Calculated properties

According to r2SCAN+rVV10, Ni substituting for Al (site 2 of 2) in MgZr₁₂Al₃ (P4/mmm) (site fraction 1/6) has a density of states within about 0.4 eV of the Fermi energy of 0.921 states/eV per atom.
At the r²SCAN level, a neutral vacancy on the Ge sublattice (site 3 of 4) in Rh₃IrGe₄ (Pm) (supercell size: 32 atoms) shows a density of states within about 0.4 eV of the Fermi energy of 0.479 states/eV per atom.
According to r2SCAN+rVV10, Li substituting for Ge in full-Heusler MnCo₂Ge (site fraction 1/8) has a density of states within about 0.4 eV of the Fermi energy of 0.463 states/eV per atom, a spin polarization P close to the Fermi level of 46.60 %, a net spin magnetisation per cell of 37.51 μ_B and a largest local magnetic moment (spin contribution) of 3.123 μ_B.
At the r2SCAN+rVV10 level, Ti substituting for Zr in Zr2Fe2In (P4/mbm) (1 in 12) (remark: doubtful) shows a density of states within about 0.4 eV of the Fermi energy of 0.700 states/eV per atom, a spin polarization P close to the Fermi level of -9.53 %, a net spin magnetisation per cell of 19.77 μ_B and a largest local magnetic moment (spin contribution) of 2.360 μ_B.
At the HSE06 level, Fe₅As₄ (Imm2) shows a density of states within about 0.4 eV of the Fermi energy of 0.280 states/eV per atom, a spin polarization P close to the Fermi level of 7.24 % and a largest local magnetic moment (spin contribution) of 3.076 μ_B.
At the r²SCAN level, Zn substituting for Ga (12-fold site) in LaRhGa₅ (P4/mmm) (site fraction 1/20) shows a density of states within about 0.4 eV of the Fermi energy of 0.313 states/eV per atom.
According to AM05, a neutral vacancy on the Zr sublattice (next to 4 N and 2 O) in Zr₅N₅O₂ (C2/m) (supercell size: 36 atoms) (remark: doubtful: the average over energy may be far from the value at the Fermi level itself, and can even change the other way) has a density of states within about 0.4 eV of the Fermi energy of 0.158 states/eV per atom.
At the HSE06 level, Ba₂NbSnO₆ (Fm3̄m) shows a density of states within about 0.4 eV of the Fermi energy of 0.142 states/eV per atom.